First-principles data

Q: What does CCSD(T)//ωB97X-D3(BJ) give for the gas-phase dissociative electron attachment e⁻ + SiH2Me → SiH2⁻ + CH3 (remark: not checked against measurements)?
A: The thermochemical threshold Eth(0 K) is 1.65 eV.